Calculated properties

With r2SCAN+rVV10, we obtain for a substrate-free ZrO2 film 3 cation layers thick, cut parallel to the (111) plane of the monoclinic P21/c crystal (with 4 H2O taken up on each face per 49 Å² cell) (remark: not checked against measurements) an average bond length of 3-fold coordinated surface O of 2.11 angstrom, an average q_Bader of surface O bound to 3 cations of -1.31 e, an average bond length of 4-fold coordinated surface O of 2.19 angstrom, an average q_Bader of surface O bound to 4 cations of -1.36 e, an average metal–OH bond length of surface μ_1-OH of 2.13 angstrom and an average Bader charge per surface OH with 1 cation neighbor of -0.70 e.